Simulation summary

A Bi-for-B substitution (Bi(B)) in cubic boron monoarsenide (net charge +2 e) was studied in r²SCAN (remark: such values missed their lab check; one k-point can split like atoms by about 0.3 eV), where its initial-state As 3d core-level binding-energy shift relative to the perfect crystal, averaged over 4 atoms 2.5 Å from the defect center equals 1.35 eV.